DFT results

Compound  Case  Method  Remark  Binding energy (positive if bound) relative to interstitial H 4.4 Å into the amorphous Al2O3 (Fermi level at the VBM of In0.5Ga0.5As) [eV]  Binding energy (positive if bound) relative to interstitial H 4.4 Å into the amorphous Al2O3 (Fermi level at mid-gap of In0.5Ga0.5As) [eV]  Binding energy (positive if bound) relative to interstitial H 4.4 Å into the amorphous Al2O3 (Fermi level at the CBM of In0.5Ga0.5As) [eV]
V_O–H complex near the Al2O3/cation-terminated In0.5Ga0.5As(001) interface  d = 0.1 Å into In0.5Ga0.5As, measured from interface 1 (Al2O3 on the upper, cation-terminated (001) face of In0.5Ga0.5As)  HSE06  one site in one model; the passivant doesn't stay bonded at the defect; not checked against measurements  -1.01  -1.01  -1.01